DFT results

1. Sn2PbGe8Si3 (Cm): r²SCAN (remark: doubtful: it includes the strain energy of another functional's geometry) formation energy referenced to the Cm phases of Sn3Ge8Si3 and Pb3Ge8Si3 2.695 meV per atom